Formula, Symmetry, System, Functional, Remark, Result
amorphous In-Ga-Zn oxide (In:Ga:Zn = 1:1:2), -, "Ga atom (bonded to 4 O; 3.61 Å from the defect) at an O vacancy (charge 0; the missing O was bonded to 1 In and 2 Zn; nearest metals Zn at 1.9 Å, Zn at 2.0 Å, Ga at 2.7 Å, In at 2.7 Å and Zn at 3.5 Å)", r2SCAN, such values missed their lab check; a learned potential made the glass, ⁷¹Ga quadrupolar coupling constant C_Q 9.7 MHz; quadrupolar asymmetry parameter ηQ 0.78
interstitial O defect in the near-interface region of a SiO2/4H-SiC(1-100) stack, -, "0.1 Å into amorphous SiO2 from interface 2, bonded to 3 Si at charge +2 and to 2 Si at charge -2, EF at the VBM of 4H-SiC, relative to O2 molecules", HISS, one site in one model; its rebonding leaves an atom further out short of a bond; its depth differs with its charge; not checked against measurements, defect formation energy in charge state -2 5.45 eV
the reaction SiI* + H* → HI* + Si* on Si-terminated HfSi(210) (axes b < c < a), -, -, optB88-vdW//rev-vdW-DF2, not checked against measurements, "reaction energy E_rxn, non-interacting separate adsorbates 1.01 eV"
H interstitial near the amorphous Al2O3/amorphous Si3N4 interface, -, "2.4 Å inside a-Si3N4 from interface 2, coordinated by 1 N (q = +1) or 1 Si (q = -1)", HISS, one site in one model; not converged with the cell's size; its depth differs with its charge; the same calculation in HSE06 missed its lab check, defect effective U parameter centered on charge state 0 -3.96 eV
splitting of the silicon model compound SiH(SiH3)2-SiH3 at the Si-Si bond by the HF2⁻ anion in water, -, "1 M etchant, 2 more waters treated explicitly, associative channel", ωB97M-V/C-PCM//B3LYP-D4, this method missed its lab check, Gibbs free energy change from the separated reactants to the product complex at 25 °C -52.4 kJ/mol
InP, -, "(Si_In–Be_In) defect complex, charge 0, Cs symmetry, local vibrational mode: the 2nd highest of 12 found about its light atoms", r2SCAN, further local modes may be missing; the cell may be too small, "harmonic vibrational wavenumber 445 cm⁻¹; ω_harm (64-site cell, 1 k-point) 445 cm⁻¹; harmonic frequency with the defect's ²⁸Si replaced by ³⁰Si 444 cm⁻¹"
bimolecular gas-phase insertion step SiCl2 + VOCl3 → VO(SiCl3)Cl2, -, -, ωB97M-V//ωB97X-D3(BJ), -, Eckart tunneling coefficient of the highest-lying transition state at 100 °C 0.99; Eckart tunneling coefficient of the highest-lying transition state at 200 °C 0.99; Eckart tunneling coefficient of the highest-lying transition state at 300 °C 0.99; Eckart tunneling coefficient of the highest-lying transition state at 400 °C 0.99
Si (Fd-3m) with N on 0.463% of the Si sites (2.3×10²⁰ cm⁻³), -, "periodic array of neutral dopants, at the undoped r2SCAN lattice, site symmetry 3m, no spin-orbit coupling", TASK on r2SCAN geometries, "not checked against measurements; another form is close in energy, and other methods may prefer it", "change in energy with doping of the lowest level split from the top of the valence band, for majority spin -0.026 eV; spectral weight of the lowest level of the split valence band edge (majority spin) 64 %; shift of the second-lowest majority-spin VBM-derived level upon doping 0.060 eV; majority-spin spectral weight of the second-lowest level of the split valence band edge 28 %"
the gas-phase protolysis Ti(CH3)2Cp2 + HCOOH → Ti(HCOO)(CH3)2Cp + CpH, -, -, transition-state theory with Eckart tunneling on r2SCAN-D4//ωB97X-D3(BJ), "the same calculation in ωB97M-V missed its lab check on rates; part of the path wasn't followed, so the barrier may be higher", log10 of the high-pressure-limit rate constant (cm³ molecule⁻¹ s⁻¹) at 100 °C -23.9; log10 of the high-pressure-limit rate constant (cm³ molecule⁻¹ s⁻¹) at 200 °C -22.1; log10 of the high-pressure-limit rate constant (cm³ molecule⁻¹ s⁻¹) at 300 °C -20.8; log10 of the high-pressure-limit rate constant (cm³ molecule⁻¹ s⁻¹) at 400 °C -19.8
AlN(0001) surface with NH2 on 75 % of the outermost Al atoms and NH3 on the remaining 25 %, -, "one impact of a neutral 25 eV Ar atom, normal impact, aimed 0.1 Å from the top Al atom, perpendicular distances of the path 0.75 Å to H 0.6 Å above the top and 0.90 Å to H 0.5 Å above the top, slab temperature 0 K, depth zero at the host's highest atom, positive into the slab, negative above", r2SCAN molecular dynamics, "the total energy wasn't well conserved; one trajectory, not a mean", projectile kinetic energy Ek at time 96.9 fs 0.31 eV; projectile kinetic energy Ek at time 127.6 fs 1.18 eV; projectile kinetic energy Ek at time 150.6 fs 1.86 eV; projectile kinetic energy Ek at time 187.1 fs 2.87 eV; projectile kinetic energy Ek at time 203.1 fs 3.04 eV
3C-SiC, -, "Cl_C, q = +2, S = 1/2, no scattering by free electrons or holes", PBEsol (partly with r2SCAN force constants) + T-matrix and Boltzmann transport, "the same calculation in r2SCAN missed its lab check on dopants that give free carriers; the defect's scattering is probably a little low; leaves out scattering by the defect's spin or reorientation; may not be converged in the phonon mesh; from a small supercell, whose images affect the defect strongly", lattice thermal conductivity at 300 K for a defect concentration of 1 × 10¹⁷ cm⁻³ 481 W/(m·K); lattice thermal conductivity at 300 K for a defect concentration of 1 × 10¹⁸ cm⁻³ 468 W/(m·K); phonon contribution to the thermal conductivity at 300 K with 1 × 10¹⁹ defects per cm³ 388 W/(m·K); lattice thermal conductivity at 300 K for a defect concentration of 1 × 10²⁰ cm⁻³ 226 W/(m·K); phonon heat conductivity for 1 × 10²¹ defects per cubic centimeter at 300 K 105 W/(m·K)
cubic Cu, Fm-3m, "pair of substitutional cobalt (replacing copper) and interstitial carbon atoms, 1.77 Å pair in a 108-site cell, 4 host atoms common to both first shells, C–Cu coordination number 5", r2SCAN, -, relaxation volume difference ΔΩ_rel (pair minus sum of isolated defects) -1.8 Å^3; largest shift in position of any host atom 0.13 angstrom; q_Bader(Co) 0.23 e; minimum Co-Cu distance 2.49 angstrom; off-center displacement of Co 0.09 angstrom; q_Bader(C) -0.91 e
Ge(111) with one H bonded to every outermost Ge atom, -, "etch step (*Ge)2GeF2 + F(g) → (*Ge)GeF3 + *Ge• (F• breaking the Ge-Ge back bond; once the site has reacted with 1 HF), 1.25 nm^2 surface supercell", HSE06-D3(BJ)//r2SCAN+rVV10, not checked against measurements, "reaction energy relative to the separated reactants, at the most favorable site found -2.95 eV"
bare Pt(111) surface, -, "ordered monolayer of the sulfonic acid C8H18O3S (R-SO3H → RSO3* + ½ H2, R = octyl), 5 × 10¹⁴ molecules/cm², 1 per cell", optB88-vdW on rev-vdW-DF2 geometries, not checked against measurements; noisy by about 0.05 eV, surface work function prior to functionalisation 5.99 eV
"amorphous mixed oxide of indium, gallium and zinc in the atomic proportions 3:2:1", -, "O atom (neighbours Ga at 1.88 Å (which has 4 O), Ga at 1.95 Å (3 O), Zn at 2.01 Å (5 O), In at 2.32 Å (5 O); 2.52 Å from the defect) at an O vacancy (charge 0; the missing O was bonded to 2 In, 1 Ga and 1 Zn; nearest metals Zn at 1.5 Å, Ga at 1.7 Å, In at 2.2 Å, In at 2.7 Å and In at 3.2 Å)", r2SCAN ΔSCF, not checked against measurements; a learned potential made the glass, ΔEB(O 1s) with respect to the pristine-film O average 0.17 eV
"Ge–H hydrolysis of GeH3-H (aqueous, NH3-assisted)", -, "3 additional explicit water molecules, 1 M etchant, direct pathway without adduct formation", ωB97M-V/C-PCM//B3LYP-D4, this method missed its lab check; ωB97M-V's barriers for Ge and SiGe are far above those from measured etch rates, largest free energy barrier at 25 °C measured from the reactants or any preceding minimum 153.0 kJ/mol; base-10 logarithm of the per-bond Eyring rate in s⁻¹ at 25 °C and an etchant concentration of 1 mol L⁻¹ -14.0
"amorphous mixed oxide of indium, gallium and zinc in the atomic proportions 2:3:1", -, "Zn atom (bonded to 5 O; 2.94 Å from the defect) at an O vacancy holding one H (charge +1; as H on metal; the missing O was bonded to 2 In and 2 Ga; nearest metals In at 2.1 Å, Ga at 2.2 Å, Ga at 2.4 Å, In at 2.5 Å and Zn at 2.9 Å)", r2SCAN, "such values missed their lab check; a learned potential made the glass; the sign means little, as η is near 1", electric quadrupole interaction constant C_Q(⁶⁷Zn) 10.3 MHz; quadrupolar asymmetry parameter ηQ 0.93
amorphous indium zinc oxide with an atomic In:Zn ratio of 1:1, -, "Zn atom (bonded to 4 O; 2.60 Å from the defect) at interstitial H (charge -1; as a hydroxyl; nearest metals Zn at 2.6 Å, Zn at 2.6 Å, In at 2.7 Å, In at 2.7 Å and Zn at 3.0 Å)", r2SCAN, "such values missed their lab check; a learned potential made the glass; it may ionize in a larger cell; metals trap two of the electrons, and in HSE06 such forms are almost never as stable as charge +1; includes a lasting rearrangement of the glass", electric quadrupole interaction constant C_Q(⁶⁷Zn) 19.5 MHz; quadrupolar asymmetry parameter ηQ 0.80
otherwise H-covered diamond(110), -, "reaction Br* + H* → HBr(g) (recombinative desorption) at two bonded surface atoms (C-Br and C-H), 1.07 nm² cell", rev-vdW-DF2//r2SCAN+rVV10, r2SCAN+rVV10 missed its lab check on barriers; a higher saddle may lie on the way; a lower path may exist; the products lie above the transition state; the saddle covers only part of the step; the saddle may be that of another motion; the surface rearranged as it relaxed, activation energy 1.92 eV; overall energy barrier including desorption (largest rise from any state to a later one) 2.43 eV
the reactant complex of the gas-phase ligand exchange Cu(dmap)2 + SiH2Cl2 → CuH(dmap) + SiHCl2OCH(CH2N(CH3)2)(CH3), -, doublet; dmap: 1-dimethylamino-2-propoxide, PBE0-D3(BJ)//ωB97X-D3(BJ), not checked against measurements, 298 K enthalpy referenced to the isolated reactants -67.0 kJ/mol
a single Mg adatom on Mo(211), -, -, r2SCAN+rVV10, this method missed its lab check on barriers; the program warned about an electronic state; the slab's magnetism may be an artefact, adatom migration barrier for hopping in the most favourable direction 0.228 eV
the reaction SiBr2Cl* → SiBrCl* + Br* on Si-terminated Mo5Si3(110), -, -, harmonic transition-state theory on RPBE//rev-vdW-DF2, the saddle has no imaginary mode on a rigid slab; the saddle is mainly another motion than the bond's breaking, log10 k_fwd (s⁻¹) at 200 °C 11.6; log10 k_fwd (s⁻¹) at 300 °C 11.8; log10 k_fwd (s⁻¹) at 400 °C 11.9; log10 of the backward rate constant in site⁻¹ s⁻¹ at 300 °C and unit coverages 2.9
sapphire (Al2O3), -, "W_Al, total magnetic moment 0 μB for q = -3 and 1 μB for q = -4", HISS, one charge is never the lowest (negative U); an unsure charge correction; a lower state was found; such values missed their lab check, "vertical photoionization energy for electron emission from charge state -4 3.23 eV; photon energy of vertical emission on hole capture at charge -4, if radiative 6.22 eV"
H-passivated Ge(001)-(2×1), -, "reaction Ge2H6(g) + H* → GeH3* + GeH4(g) (exchange with a surface group; the molecule's Ge atom gives one of its own H atoms to the leaving group, and takes the surface's) at a surface Sn atom next to Ge, periodic surface cell, 2.56 nm²", transition-state theory on rev-vdW-DF2//r2SCAN+rVV10, not checked against measurements; a lower path may exist, "decadic logarithm of the rate per available site in 1/s, from the gas phase over the barrier, at 1 Torr and 300 °C -7.0; decadic logarithm of the rate per available site in 1/s, from the gas phase over the barrier, at 1 Torr and 400 °C -5.4; decadic logarithm of the rate per available site in 1/s, from the gas phase over the barrier, at 1 Torr and 500 °C -4.3; log10 k_ads→TS (k in s⁻¹) at 300 °C 1.8; log10 k_ads→TS (k in s⁻¹) at 400 °C 3.6; log10 k_ads→TS (k in s⁻¹) at 500 °C 4.9"
AlAs, -, "S_As, in the q = +1 charge state", r2SCAN, -, 4-atom average of the Al net atomic charge (Bader) at 2.5 Å from the defect center 2.02 e; 11-atom average of the As net atomic charge (Bader) at 4.0 Å from the defect center -1.99 e
dimerized (100) surface of Si0.5Ge0.5 with (2×1) periodicity and one chlorine atom adsorbed on each dimer atom, -, "C atom (in C2H4; bonded to 2 H and C, and to Si of the surface) of reacted C2H4 (inserted into a surface Ge-Si bond), surface coverage 0.82 nm⁻²", PBEsol ΔSCF on r2SCAN+rVV10 geometries, one random arrangement of the alloy; other products may be lower, "C 1s core ionization energy (relative to the vacuum level of the surface with no adsorbate, calibrated using one experimental peak) 289.66 eV"
bixbyite In2O3 exposing an adsorbate-free (111) plane, -, "O atom (in HO2; bonded to H and O, and to In of the surface) of reacted H2O2 (split into HO2 (on In) and H (on O)), surface coverage 0.56 nm⁻²", PBEsol ΔSCF on r2SCAN+rVV10 geometries, "other products may be lower; less sure, as electrons probably drifted into a level that the hole pulls down", "O 1s core ionization energy (relative to the vacuum level of the surface with no adsorbate, calibrated using one experimental peak) 539.19 eV; ΔBE(O 1s) vs. the substrate peak 4.08 eV"
adsorbed Si2H6 reacting with adsorbed I to give adsorbed SiH3SiH2 plus adsorbed HI on the Si-terminated (10-12) surface of NbSi2 precovered with 5.2 I per nm², -, cell cross-section 1.53 nm^2, rev-vdW-DF2, "the barrier may be too high, as the path starts above the reactants' lowest state; the layer rearranges into a higher form than its reference, and a lower one may exist", "breaking Si-H bond distance at the TS 1.90 angstrom; forming H-I bond distance at the TS 1.90 angstrom; rigid-slab imaginary frequency at the first-order saddle point, given as a positive number 428 cm⁻¹; net QTAIM charge on the adsorbate in the transition state -0.21 e; E_ZPE(TS) − E_ZPE(IS) -0.11 eV"
V_O + N near the interface of a-HfO2 on a-SiO2, -, 0.8 angstroms inside the SiO2 (amorphous) from interface 1, HISS, one site in one model; not checked against measurements, "passivation energy with respect to molecular N2 for EF at midgap of amorphous HfO2 (exothermic < 0) -1.21 eV; E_reaction (passivation by NH3, −3/2 H2) at EF = E_midgap of a-HfO2, negative for exothermic 0.02 eV"
MgO, Fm-3m, "Ga on Mg's site next to a vacancy of O, in its lowest form at each charge", HSE06, not checked against measurements, "hydrostatic strain-induced shift in formation energy for charge state q = -1 at ΔV/V = -1.5%, with EF at the valence band maximum 227 meV; hydrostatic strain-induced shift in formation energy for charge state q = -1 at ΔV/V = +1.5%, with EF at the valence band maximum -228 meV; E_f(ε) − E_f(0) for charge state q = -1 with EF at the VBM, biaxial strain ε = -2% in the (001) plane, most favorable orientation 322 meV; E_f(ε) − E_f(0) for charge state q = -1 with EF at the VBM, biaxial strain ε = +2% in the (001) plane, most favorable orientation -513 meV; change in defect formation energy at -1% strain under uniaxial stress along [110] for charge state -1, most favorable orientation, Fermi level at the VBM 54 meV; change in defect formation energy at +1% strain under uniaxial stress along [110] for charge state -1, most favorable orientation, Fermi level at the VBM -163 meV"
surface-hydroxylated m-ZrO2(-111) (4.5 OH_br/nm²), -, "N atom (bonded to 2 C and Zr, and to Zr of the surface; one of 2 alike) of intact adsorbed ZrCp(NMe2)3, surface coverage 0.75 nm⁻²", HSE06 ΔSCF on r2SCAN+rVV10 geometries, "its lab check passed, but had no case like this; partly dissociated, with a bond stretched by over 18%; a bond of the surface opens", "N 1s core ionization energy (relative to the vacuum level of the surface with no adsorbate, calibrated using one experimental peak) 402.56 eV"
amorphous In-Ga oxide (In:Ga = 2:1), -, "O atom (neighbours Ga at 1.99 Å (which has 4 O), In at 2.16 Å (5 O), In at 2.20 Å (5 O), In at 2.28 Å (4 O); 3.99 Å from the defect) at an O vacancy (charge 0; the missing O was bonded to 3 In; nearest metals In at 1.7 Å, In at 2.0 Å, In at 2.2 Å, In at 3.2 Å and In at 3.3 Å)", r2SCAN with a full core hole, such values missed their lab check; a learned potential made the glass, O K-edge XAS onset shift vs. the same atom in the defect-free structure 0.53 eV; O K-edge XAS spectral centroid relative to that of the same atom in the absence of the defect -0.01 eV